{"formula": "tetragonal Ti2LaKO6", "sg": "P4/mmm", "xc": "HSE", "calculated widest gap near the Fermi level [eV]": 3.257, "calculated gap between filled and empty levels [eV]": 3.257}
{"formula": "Ni2PdFe2Mn", "case": "(110) film, about 7 Å thick (on the ordered crystal's own axes)", "xc": "HSEsol", "density of states within about 0.2 eV of the Fermi level [states/eV per atom]": 0.303, "spin polarisation near the Fermi level [%]": -35.38, "largest spin moment on one atom [μB]": 4.260}
{"formula": "monoclinic Cu3Ag4(0 0 1) surface", "sg": "C2/m", "case": "7.5 Å film", "xc": "vdW-DF-cx", "remark": "doubtful: it includes the strain energy of another functional's geometry", "surface energy [J/m2]": 1.40}
{"formula": "Pd6CuZn2", "sg": "Fmmm", "case": "(100) surface, 6.0 Å film", "xc": "HSEsol", "calculated band gap [eV]": 0.00}
{"formula": "AuN2Se", "sg": "P-1", "xc": "r²SCAN+D3(BJ)", "density [g/cm³]": 5.543, "mean distance to the nearest neighbour [Å]": 1.768, "lattice constant a [Å]": 3.656, "lattice constant b [Å]": 6.180, "lattice constant c [Å]": 8.150, "mean distance from Se to its 3 nearest neighbours [Å]": 2.463}
{"formula": "monoclinic Ni2Co5(0 0 1) surface", "sg": "C2/m", "case": "16.2 Å film", "xc": "r²SCAN+rVV10", "net moment [μB/atom]": 1.54}
{"formula": "orthorhombic Al2Ga5As3Sb4", "sg": "Imm2", "case": "As_Sb^{0} center (next to 1 Al and 3 Ga), 28-atom cell, from the pure elements", "xc": "GGA-PBEsol", "defect formation energy [eV]": -0.41}
{"formula": "monoclinic Cd4MgSeTe4(0 1 0) surface", "sg": "Cm", "case": "9.1 Å film", "xc": "LDA", "calculated band gap [eV]": 1.48}
{"formula": "orthorhombic AgScTe2O8(0 1 0) surface", "sg": "Cmmm", "case": "10.7 Å film", "xc": "HSE", "calculated band gap [eV]": 1.12}
{"formula": "tetragonal ZnCu4Ni4(0 0 1) surface", "sg": "I4/mmm", "case": "5.3 Å film", "xc": "r²SCAN", "density of states within about 0.2 eV of the Fermi level [states/eV per atom]": 1.232}
{"formula": "Ca8As5S", "sg": "I-4", "case": "neutral As vacancy (site 1 of 2), 28-atom cell, from the pure elements", "xc": "HSE", "remark": "doubtful: it includes the strain energy of another functional's geometry", "defect formation energy [eV]": 1.06}
{"formula": "orthorhombic CoBaSi2(1 0 0) surface", "sg": "Pmmn", "case": "9.7 Å film", "xc": "GGA-PBEsol", "work function [eV]": 3.16}
{"formula": "Al4MoTi", "case": "(001) film, about 12 Å thick ({001} on the underlying tetragonal axes), with Nb for the outermost Ti", "xc": "HSE", "calculated band gap [eV]": 0.00}
{"formula": "Ta3Nb5P8", "sg": "Cm", "case": "neutral P-on-Nb antisite (site 2 of 5), 32-atom cell, from the pure elements", "xc": "rMS-RPBEl", "remark": "doubtful: it includes the strain energy of another functional's geometry", "defect formation energy [eV]": 4.59}
{"formula": "rhombohedral ZnGeSn2O6", "sg": "R3", "xc": "HSE", "calculated widest gap near the Fermi level [eV]": 2.082, "calculated gap between filled and empty levels [eV]": 2.082}
{"formula": "orthorhombic PdCs2H2", "sg": "Pnnm", "case": "Pt_Pd center, 1 in 6", "xc": "vdW-DF3-opt1", "remark": "doubtful: it includes the strain energy of another functional's geometry", "substitution energy [eV]": -0.35}
{"formula": "hexagonal CoMn5(10-10) surface", "sg": "P-62m", "case": "7.4 Å film", "xc": "PET-OMat-S (machine-learned potential)", "surface energy [J/m2]": 2.69}
{"formula": "EuI2", "sg": "Pbca", "xc": "MGGAC", "largest spin moment on one atom [μB]": 6.659}
{"formula": "hexagonal AlMnLa3S7", "sg": "P63", "xc": "HSEsol", "remark": "not the ground state", "calculated widest gap near the Fermi level [eV]": 2.579, "calculated gap between filled and empty levels [eV]": 2.579, "largest spin moment on one atom [μB]": 4.490}
{"formula": "L12 Rh3Ta", "case": "Sn_Ta center, 1 in 8", "xc": "r²SCAN+SOC", "substitution energy [eV]": 1.31}
{"formula": "spinel Ni2GeO4", "case": "Zn_Ge center, 1 in 4", "xc": "r²SCANh", "calculated widest gap near the Fermi level [eV]": 2.144, "calculated gap between filled and empty levels [eV]": 0.000, "net spin moment of the cell [μB]": 14, "largest spin moment on one atom [μB]": 1.674}
{"formula": "rhombohedral Ti6ZrGe4(0001) surface", "sg": "R-3m", "case": "14.0 Å film", "xc": "r²SCAN", "density of states within about 0.2 eV of the Fermi level [states/eV per atom]": 1.046}
{"formula": "LaNiFeAl2", "sg": "P4/nmm", "xc": "r²SCAN", "density of states within about 0.4 eV of the Fermi level [states/eV per atom]": 0.831, "spin polarisation near the Fermi level [%]": -17.14, "largest spin moment on one atom [μB]": 2.196}
{"formula": "cubic NiSb2(0 0 1) surface", "sg": "Pa-3", "case": "12.4 Å film", "xc": "HSE12s", "remark": "doubtful: it includes the strain energy of another functional's geometry", "surface energy [J/m2]": 0.60}
{"formula": "orthorhombic Fe4TiZr3H4", "sg": "Fmm2", "xc": "GGA-PBEsol", "energy of mixing from TiFeH and ZrFeH in the Pmma structure [meV/atom]": 23.09, "Poisson's ratio (Hill average)": 0.324, "longitudinal speed of sound in a polycrystal [km/s]": 5.843, "transverse speed of sound in a polycrystal [km/s]": 2.980, "elastic Debye temperature [K]": 451.4}
{"formula": "beta-InSe", "case": "Cd_Se center, 1 in 16", "xc": "r²SCAN+D3(BJ)", "remark": "doubtful", "substitution energy [eV]": 2.91}
{"formula": "YAg8", "sg": "I4/mmm", "case": "(110) surface, 6.2 Å film", "xc": "r²SCAN", "surface energy [J/m2]": 0.93}
{"formula": "tetragonal CeSi2(1 1 0) surface", "sg": "I41/amd", "case": "7.1 Å film", "xc": "GGA-PBEsol", "surface energy [J/m2]": 1.17}
{"formula": "monoclinic SrTeF6(1 0 0) surface", "sg": "C2/m", "case": "4.5 Å film", "xc": "HSE", "calculated smallest direct gap [eV]": 5.070}
{"formula": "Mo3PtSe2S2Te4", "sg": "Cm", "xc": "PET-MAD-S 1.6 (machine-learned potential)", "bulk modulus [GPa]": 64}
{"formula": "rhombohedral HfScP2(10-10) surface", "sg": "R-3m", "case": "4.2 Å film", "xc": "r²SCAN+SOC", "work function [eV]": 3.97}
{"formula": "trigonal Al9PtMoW", "sg": "P312", "xc": "WC", "density of states within about 0.4 eV of the Fermi level [states/eV per atom]": 0.471}